Calculated properties

[RPBE//rev-vdW-DF2] Ru(C5H7O2)2 adsorbed on the (10-11) facet of Ru, acac: acetylacetonate (remark: the same calculation in rev-vdW-DF2 missed its lab check): formation energy taking Ru(s), CH4(g), H2O(g) and H2(g) as the reference states = 13.05 eV
[HSE06 on r2SCAN geometries] gallium interstitial in amorphous SiO2, Fermi level at mid-gap (remark: not checked against measurements; a learned potential made the glass): thermodynamically stable charge state = 1 e
[r2SCAN+rVV10//rev-vdW-DF2] Al(CH3)3* decomposition to Al(CH3)2* + CH3* on an Al-terminated γ-TiAl(110) slab (remark: the same calculation in rev-vdW-DF2 missed its lab check; the slab's lower magnetic state isn't used; the top lies below the separated reactants or products): transition-state energy relative to the adsorbed reactant = 0.03 eV, transition-state energy referenced to the vapor-phase reactant = -1.17 eV
[PBEsol on rescaled r2SCAN geometries] added fluorine atom in amorphous TaN, mean over cells, without zero-point energy (remark: not checked against measurements; an unconverged hop may be higher; leaves out a cell with no converged saddle; for H in metallic glasses such barriers are mostly above the measured ones; a learned potential made the glass): overall activation barrier per atom for permeation from F2 in the gas phase = -0.80 eV, Ea for diffusion = 2.73 eV
[ωB97M-V/C-PCM//B3LYP-D4] aqueous cleavage of the Si-O bond of Si(OSiH3)2(SiH3)-OSiH3 (a cluster model of silicon's native oxide) by OH⁻, 3 further explicit waters, etchant at 1 mol/L, associative path (remark: this method missed its lab check): largest free energy barrier at 25 °C measured from the reactants or any preceding minimum = 46.8 kJ/mol, per-bond log10 TST rate (rate in s⁻¹) for 1 M etchant at T = 25 °C = 4.6
[DFT-r2SCAN] amorphous In-Ga-Zn oxide (In:Ga:Zn = 5:1:6), O atom (bonded to 4 In; 2.99 Å from the defect) at an O vacancy (charge +2; the missing O was bonded to 3 In; nearest metals In at 2.3 Å, In at 2.5 Å, In at 3.0 Å, In at 3.2 Å and In at 3.3 Å) (remark: such values missed their lab check; a learned potential made the glass; includes a lasting rearrangement of the glass): ¹⁷O quadrupole coupling constant (C_Q) = 2.10 MHz, EFG asymmetry parameter η = 0.18
[DFT-PBEsol] hafnium disilicide (HfSi2) in Cmcm, randomly distributed Hf_Si substitutional defects, 5.9 per 100 lattice sites, or 9% of the Si sites (remark: many defects may have changed form on relaxing; a cell changed shape, which a film might not allow): density of states at the Fermi level = 0.32 states/(eV atom)
[HSE06-D3(BJ)//r2SCAN+rVV10] hydrogen-passivated silicon (001) 2×1 surface with one buried Ge atom just under the reaction site, reaction Si3H8(g) + H* → SiH3* + Si2H6(g) (exchange with a surface group; the molecule's Si atom gives one of its own H atoms to the leaving group, and takes the surface's) at a surface Si atom, 2.36 nm² cell (remark: not checked against measurements; a higher saddle may lie on the way; a lower path may exist): activation barrier from the adsorbed state = 1.93 eV, saddle-point energy relative to the separated reactants = 1.27 eV, reverse reaction barrier relative to the adsorbed product state = 2.04 eV, ΔE‡_overall, largest rise from any state to a subsequent one, desorption step included = 1.93 eV
[BEEF-vdW on rescaled rev-vdW-DF2 geometries] single Ru-for-Co substitution 3.8 Å under the terminating Si plane of CoSi2(111) (remark: the same calculation in rev-vdW-DF2 missed its lab check on pure metals; the thin clean slab is slightly more stable with its upper planes slid; a whole plane shifted sideways, so it may depend on the slab's size): substitution energy ΔE_sub (Ru source: solid Ru, Co sink: bulk ferromagnetic Co) = 0.72 eV
[ωB97X-D3(BJ)] gaseous PH2(OtBu)⁺, doublet, cation of: (tert-butoxy)phosphine: centre-to-ligand P–H distance = 1.407 angstrom, P–O separation = 1.539 angstrom, angle between two P–H bonds = 109 deg, smallest angle between P–H and P–O bonds at the same P atom = 106 deg, largest angle subtended at P by H and O = 113 deg
[transition-state theory on optB88-vdW//r2SCAN+rVV10] Mo native oxide, modeled as a-MoO3 with 4.1 OH/nm², reaction OH* + H2 → H* + H2O, 1.46 nm² cell, gas at 10 Pa (remark: not checked against measurements; one patch of a glass that a learned potential made; other bonds change too): activation energy from the local Arrhenius slope for gaseous product desorption at 250 °C = 0.77 eV, log10[k_des(product) (s⁻¹)] at 250 °C = 9.5
[r2SCAN ΔSCF on r2SCAN+rVV10 geometries] uncovered (111) face of iridium, Cl atom (bonded to 3 Ir of the surface) of reacted InCl3 (split into Cl2In (on Ir) and Cl (on Ir)), coverage 0.98 per nm² (remark: not checked against measurements; other products may be lower): Cl 2p3/2 XPS chemical shift referenced to Cl bonded to In in the free InCl3 molecule after addition of the adsorbate-free surface's work function = -1.64 eV, Cl 2p3/2 initial-state shift vs. In-bound Cl in InCl3(g), adsorbate-free surface work function added = 1.71 eV, core-hole screening part of the Cl 2p3/2 CLS relative to Cl bonded to In in an isolated InCl3 molecule, with the pre-adsorption surface work function added to the binding energy = -3.35 eV